According to PBEsol, C11b WSi₂ with Ta substituted on W sites at the (112)[11̄0] symmetric tilt grain boundary (one solute atom per 0.82 nm²) (remark: not checked against measurements) has a solute binding energy at the most stable site relative to a substitutional site in bulk WSi₂, negative if bound of -0.60 eV.